When Sb_Bi in BiIn2Pt9 in #123 (1 in 4) is calculated with r²SCAN+SOC, the density of states within about 0.4 eV of the Fermi level is 0.454 states/eV per atom.

When a neutral Co vacancy in Sc6RuCo in I4/mmm (32-atom cell) is calculated with HSE06, the density of states within about 0.4 eV of the Fermi level is 0.579 states/eV per atom, the spin polarisation near the Fermi level is 44.21 % and the largest spin moment on one atom is 1.586 μB.

When B_C in NbTa4C4 in #87 (1 in 16) is calculated with PBEsol, the density of states within about 0.4 eV of the Fermi level is 0.365 states/eV per atom.

We ran r²SCAN on Sn_Al in Heusler AlCo2Ti (1 in 8) and found that its density of states within about 0.4 eV of the Fermi level is 0.332 states/eV per atom, its spin polarisation near the Fermi level is 82.70 %, its net spin moment of the cell is 9 μB and its largest spin moment on one atom is 0.987 μB.

We ran PBEsol on Cd_In in InAu6 in #123 (1 in 4) (remark: doubtful: the k-mesh, or the interpolation on it, may be too coarse) and found that its density of states within about 0.4 eV of the Fermi level is 0.309 states/eV per atom.

When Au substituting for Al in L12 TiAl3 in Pm-3m (1 in 24) is calculated with r²SCAN+D3(BJ)-ATM, the density of states within about 0.4 eV of the Fermi level is 0.477 states/eV per atom.

We ran r²SCAN on Zn3RhCa3 in #2 and found that its density of states within about 0.4 eV of the Fermi level is 0.564 states/eV per atom.

We ran HSEsol on ScY12La3 in #123 and found that its density of states within about 0.4 eV of the Fermi level is 1.393 states/eV per atom.

When V_Se^{0} (site 2 of 3) in Sn3TiS5Se3 in #1 (24-atom cell) is calculated with rVV10, the density of states within about 0.4 eV of the Fermi level is 0.265 states/eV per atom.

When a neutral H interstitial in Pd3AgCu2 in P4/mmm (24-atom cell) is calculated with HISS, the density of states within about 0.4 eV of the Fermi level is 0.185 states/eV per atom.

When Zr_Y (20-fold site) in Al7Ag2Y3 in #166 (16.7% Zr) is calculated with LDA, the density of states within about 0.4 eV of the Fermi level is 0.369 states/eV per atom.

We ran OFR2 on Fe5Co3B8 in Cm and found that its density of states within about 0.4 eV of the Fermi level is 0.619 states/eV per atom, its spin polarisation near the Fermi level is -53.51 % and its largest spin moment on one atom is 1.291 μB.

When Ag2La2O5 in #12 is calculated with BLYP, the density of states within about 0.4 eV of the Fermi level is 0.225 states/eV per atom.

We ran r²SCAN+SOC on Zn substituting for Pt in PtSi2 in Fm-3m (1 in 16) and found that its density of states within about 0.4 eV of the Fermi level is 0.300 states/eV per atom.

When Mn_W in CoWZrSi2 in #119 (1 in 5) is calculated with HSE06, the density of states within about 0.4 eV of the Fermi level is 0.358 states/eV per atom, the spin polarisation near the Fermi level is 2.22 %, the net spin moment of the cell is 13.9 μB and the largest spin moment on one atom is 3.360 μB.

We ran PBEsol on Cu5Co2 in #166 and found that its density of states within about 0.4 eV of the Fermi level is 0.527 states/eV per atom, its spin polarisation near the Fermi level is -37.73 % and its largest spin moment on one atom is 1.630 μB.